{"formula": "Ag₂ZrSe₃ (silver zirconium selenide)", "sg": "C2/m, #12", "xc": "DFT (r2SCAN)", "volumetric mass density [g/cc]": 6.25, "E_compound − E_competing phases [meV per atom]": 35, "E_coh [eV/atom]": 3.99}
{"formula": "KTlCO3", "sg": "C2/c", "xc": "r2SCAN+rVV10", "volumetric mass density [g/cc]": 5.32, "E_compound − E_competing phases [meV per atom]": 8, "E_coh [eV/atom]": 4.85}
{"formula": "Nd5SnTe5", "sg": "C2/m", "xc": "r2SCAN+rVV10", "volumetric mass density [g/cc]": 6.46, "E_compound − E_competing phases [meV per atom]": 8, "total density of states (TDOS) at E_F [per eV per atom]": 0.23}
{"formula": "Ti₈O₉ (titanium oxide)", "sg": "C2/m, #12", "xc": "DFT (r2SCAN)", "volumetric mass density [g/cc]": 5.17, "E_compound − E_competing phases [meV per atom]": 146, "E_coh [eV/atom]": 6.47, "total density of states (TDOS) at E_F [per eV per atom]": 0.26}
{"formula": "HfTaB₂ (hafnium tantalum boride)", "sg": "Amm2, #38", "xc": "DFT (r2SCAN)", "volumetric mass density [g/cc]": 13.18, "E_compound − E_competing phases [meV per atom]": 10, "E_coh [eV/atom]": 7.51, "total density of states (TDOS) at E_F [per eV per atom]": 0.30}
{"formula": "Mg₂InN (magnesium indium nitride)", "sg": "P6₃/mmc, #194", "xc": "hybrid DFT (HSE06)", "volumetric mass density [g/cc]": 4.31, "E_compound − E_competing phases [meV per atom]": 51}
{"formula": "AlGe₂₆Te₂₇", "sg": "Fm-3m, #225", "xc": "HSEsol", "volumetric mass density [g/cc]": 6.38, "E_compound − E_competing phases [meV per atom]": 45}
{"formula": "Zr₂AuSb₃ (zirconium gold antimonide)", "sg": "P-4m2, #115", "xc": "r2SCAN+rVV10", "volumetric mass density [g/cc]": 9.03, "E_compound − E_competing phases [meV per atom]": 23, "E_coh [eV/atom]": 4.66, "total density of states (TDOS) at E_F [per eV per atom]": 0.51}
{"formula": "Y₂Rh₃Ga intermetallic", "sg": "R-3m, #166", "xc": "DFT (r2SCAN)", "volumetric mass density [g/cc]": 8.68, "E_compound − E_competing phases [meV per atom]": -10, "E_coh [eV/atom]": 5.47, "total density of states (TDOS) at E_F [per eV per atom]": 0.45}
{"formula": "TaSn intermetallic", "sg": "Immm, #71", "xc": "DFT (r2SCAN)", "volumetric mass density [g/cc]": 12.37, "E_compound − E_competing phases [meV per atom]": 305, "E_coh [eV/atom]": 5.36, "total density of states (TDOS) at E_F [per eV per atom]": 0.47}
{"formula": "Cu₃AsO₄", "sg": "I-42m, #121", "xc": "DFT (r2SCAN)", "volumetric mass density [g/cc]": 5.71, "E_compound − E_competing phases [meV per atom]": 157, "E_coh [eV/atom]": 3.96, "total density of states (TDOS) at E_F [per eV per atom]": 0.25}
{"formula": "Cd8GeSi8Sb14O", "sg": "C2", "case": "no spin", "xc": "HSEsol", "volumetric mass density [g/cc]": 5.32}
{"formula": "Cu4SiP8", "sg": "I41/a", "xc": "r2SCAN+rVV10", "volumetric mass density [g/cc]": 4.20, "E_compound − E_competing phases [meV per atom]": 8, "E_coh [eV/atom]": 4.01}
{"formula": "Ti2Ta3W", "sg": "P-1", "xc": "DFT (r2SCAN)", "volumetric mass density [g/cc]": 13.15, "E_compound − E_competing phases [meV per atom]": 35, "E_coh [eV/atom]": 6.87, "total density of states (TDOS) at E_F [per eV per atom]": 1.15}
{"formula": "Mg₂Ag₅Sn intermetallic", "sg": "P4/mmm, #123", "xc": "DFT (r2SCAN)", "volumetric mass density [g/cc]": 7.99, "E_compound − E_competing phases [meV per atom]": 17, "E_coh [eV/atom]": 2.74, "total density of states (TDOS) at E_F [per eV per atom]": 0.27}
{"formula": "Zr₈N₅ (zirconium nitride)", "sg": "P-4m2, #115", "xc": "DFT (PBEsol)", "volumetric mass density [g/cc]": 7.00, "E_compound − E_competing phases [meV per atom]": 29, "total density of states (TDOS) at E_F [per eV per atom]": 0.46}
{"formula": "Co6Ge2Si", "sg": "Amm2", "xc": "DFT (r2SCAN)", "volumetric mass density [g/cc]": 8.55, "E_compound − E_competing phases [meV per atom]": 99, "E_coh [eV/atom]": 4.59, "total density of states (TDOS) at E_F [per eV per atom]": 0.44}
{"formula": "tetradymite-type Bi₂Te₂Se", "expt.": "density 8.08 g/cm³ (kawazulite, calculated from X-ray cell)", "xc": "r2SCAN+D4", "volumetric mass density [g/cc]": 7.48, "E_compound − E_competing phases [meV per atom]": -12}
{"formula": "La₃Pt₄Zn₄ intermetallic", "sg": "Immm, #71", "xc": "DFT (r2SCAN)", "volumetric mass density [g/cc]": 10.79, "E_compound − E_competing phases [meV per atom]": -20, "E_coh [eV/atom]": 4.64, "total density of states (TDOS) at E_F [per eV per atom]": 0.49}
{"formula": "Cd3BeS4", "sg": "Pmn21", "xc": "DFT (r2SCAN)", "volumetric mass density [g/cc]": 4.46, "E_coh [eV/atom]": 3.24}
{"formula": "LaSc4Au5", "sg": "P4/mmm", "xc": "r2SCAN+rVV10", "volumetric mass density [g/cc]": 10.66, "E_compound − E_competing phases [meV per atom]": 15, "E_coh [eV/atom]": 4.85, "total density of states (TDOS) at E_F [per eV per atom]": 0.59}
{"formula": "AuSi₂₉N₄₀", "sg": "P1, #1", "xc": "DFT (r2SCAN)", "volumetric mass density [g/cc]": 3.55, "E_compound − E_competing phases [meV per atom]": 107, "E_coh [eV/atom]": 5.85}
{"formula": "CuHg₂AlTe₄ (copper mercury aluminum telluride)", "sg": "Pmn2₁, #31", "xc": "r2SCAN+rVV10", "volumetric mass density [g/cc]": 6.80, "E_compound − E_competing phases [meV per atom]": 7, "E_coh [eV/atom]": 2.69}
{"formula": "K₄SeCl₂", "sg": "I4₁/amd, #141", "xc": "r2SCAN+rVV10", "volumetric mass density [g/cc]": 2.16, "E_compound − E_competing phases [meV per atom]": 39, "E_coh [eV/atom]": 3.11}
{"formula": "La₂PdGa₁₂ intermetallic", "sg": "P4/nbm, #125", "xc": "DFT (r2SCAN)", "volumetric mass density [g/cc]": 6.91, "E_compound − E_competing phases [meV per atom]": 7, "E_coh [eV/atom]": 3.57, "total density of states (TDOS) at E_F [per eV per atom]": 0.27}
{"formula": "K₄CdAs₂ (potassium cadmium arsenide)", "sg": "R-3m, #166", "xc": "DFT (r2SCAN)", "volumetric mass density [g/cc]": 2.59, "E_compound − E_competing phases [meV per atom]": -50, "E_coh [eV/atom]": 2.02}
{"formula": "ilmenite-type manganese metastannate", "xc": "r2SCAN+U", "volumetric mass density [g/cc]": 6.08, "E_compound − E_competing phases [meV per atom]": 1}
{"formula": "Y₃GaO (yttrium gallium oxide)", "sg": "Pnma, #62", "xc": "DFT (r2SCAN)", "volumetric mass density [g/cc]": 5.51, "E_compound − E_competing phases [meV per atom]": 63, "E_coh [eV/atom]": 5.16, "total density of states (TDOS) at E_F [per eV per atom]": 0.44}
{"formula": "Sn2Sb2Se5", "sg": "Pnma", "xc": "r2SCAN+rVV10", "volumetric mass density [g/cc]": 5.88, "E_compound − E_competing phases [meV per atom]": 20, "E_coh [eV/atom]": 3.25}
{"formula": "BaMg₂(PO₄)₂", "sg": "P-3, #147", "xc": "DFT (r2SCAN)", "volumetric mass density [g/cc]": 3.13, "E_compound − E_competing phases [meV per atom]": 26, "E_coh [eV/atom]": 5.63}
{"formula": "Na₅AuO₃ (sodium gold oxide)", "sg": "C2/m, #12", "xc": "DFT (r2SCAN)", "volumetric mass density [g/cc]": 4.39, "E_compound − E_competing phases [meV per atom]": 24, "E_coh [eV/atom]": 3.15}
{"formula": "ScSnTe₃ (scandium tin telluride)", "sg": "P2₁/m, #11", "xc": "DFT (r2SCAN)", "volumetric mass density [g/cc]": 5.52, "E_compound − E_competing phases [meV per atom]": 44, "E_coh [eV/atom]": 3.61, "total density of states (TDOS) at E_F [per eV per atom]": 0.36}